* single Ni adatom at a triangular-microfacet step edge (B step) on the (111) face of Ag: DFT (PBEsol) (remark: the same calculation in r2SCAN+rVV10 missed its lab check on barriers) diffusion barrier for hops on the terrace above the step 0.072 eV, step-edge diffusion barrier (hopping along the step's foot) 0.374 eV, step-descent barrier by hopping, from the upper step edge 0.632 eV, additional step-edge barrier for hopping down, taken as descent saddle energy minus terrace saddle energy 0.558 eV, activation energy for step descent via the exchange mechanism, starting at the upper edge 0.075 eV, ESB for descent by exchange (descent transition state relative to terrace transition state) 0.000 eV
* hydroxylated α-Al2O3(0001) surface with 15.3 bridging OH groups per nm², band of the O-H stretch of weakly hydrogen-bonded OH bonded to two Al (the higher in wavenumber of 2 such; one mode per cell) at the reacting site before the step O-H* + O-SiMe2(NMe2)* → (O)2SiMe2* + HNMe2 (earlier: SiMe2(NMe2)2 binds at O-H and loses NMe2 as HNMe2), 1.4 nm² cell: DFT (PBEsol) (remark: not checked against measurements) infrared intensity I⊥ (per cell, field perpendicular to the surface plane) 42 km/mol
* saddle-point geometry for B migrating into the stepped Ru(10-15) surface, 1.0 B atoms/nm², between its most stable site up to 2.15 Å deep and that 2.15 to 4.3 Å deep: rev-vdW-DF2 lower of the two B vibrational frequencies perpendicular to the path (host atoms fixed) 785 cm-1, B local vibrational mode (LVM) frequency, higher of two normal to the migration path, host frozen 855 cm-1
* OH-terminated α-cristobalite SiO2(101) with 4.9 OH nm⁻² as single silanols, reaction Ga-O-H* + Ti(OMe)4 → Ga-O-Ti(OMe)3* + MeOH (next cycle's ligand exchange; following O-H* + GaMe3 → O-GaMe2* + CH4 and then O-GaMe2* + H2O → O-GaMe(OH)* + CH4 and then O-GaMe(OH)* + H2O → O-Ga(OH)2* + CH4; the grafted Ga is bonded to one O and one OH of the surface), 1.63 nm² cell: r²SCAN+rVV10 (remark: the reference surface relaxed to a lower form; the starting fragment isn't quite the equation's) zero-point energy correction to the transition-state energy relative to the separated reactants 0.04 eV, ZPE contribution to ΔE_rxn (separated products relative to separated reactants) -0.04 eV